First-principles data

trigonal Ti4GeBCP (space group P3m1, no. 156), (1,1) superlattice
functional: GGA-PBEsol
V/N: 13 Å^3/atom